DFT results

| Crystal | Space group | Case | Method | Remark | Result |
|---|---|---|---|---|---|
| Ca2MnS3 | C2/m | - | HSE06 | - | calculated bandgap energy 2.78 eV |
| CrV2WN4 | P-6m2 | uniaxially strained by -3% along [0001] | SOGGA | - | average DOS within approximately ±0.2 eV of the Fermi level 0.499 states/eV per atom; E_strain 21.03 meV atom⁻¹; uniaxial tensile stress (negative in compression) -25.91 GPa |
| Al5SeP4 | R-3m | - | PET-MAD-S 1.6 (machine-learned potential) | - | lowest optical phonon frequency at Γ (imaginary shown as negative) 29.81 cm-1 |
| Bi3SbTe3 | P21/m | - | r²SCAN | - | formation energy -0.13 eV atom⁻¹ |
| MgV2O4 | Cmcm | ↑↓↑↓ spin stacking of (010) planes | r²SCAN | - | magnetic moment per atom 0.00 μB per atom |
| Pd2ZrPb3 | Fmm2 | - | HSE06 | - | bulk modulus K 88 GPa |
| TlHgSbBr6 | P312 | - | HSE06 | - | calculated bandgap energy 2.71 eV |
| SnHg3S4 | P-43m | ε_biax = -1% in the (001) plane | HSE06 | doubtful | electron effective mass 0.31 m₀ |